Simulation summary

gaseous SnCl2(NHMe2) (name: dichloro(dimethylamine)tin) was studied in r2SCAN-D4//ωB97X-D3(BJ) (remark: not checked against measurements), where its vertical ionization energy equals 8.72 eV, its adiabatic ionization energy equals 8.35 eV, its adiabatic electron affinity equals 0.78 eV and its anion vertical detachment energy equals 2.07 eV.

gaseous Co(tBu-dad) (name: (1,4-di-tert-butyl-1,4-diazabutadiene)cobalt) was studied in PBE0-D3(BJ)//ωB97X-D3(BJ) (remark: not checked against measurements; a ground state's spin is unsure), where its vertical ionization energy equals 5.44 eV, its adiabatic ionization energy equals 5.28 eV, its adiabatic electron affinity equals 0.94 eV and its anion vertical detachment energy equals 1.03 eV.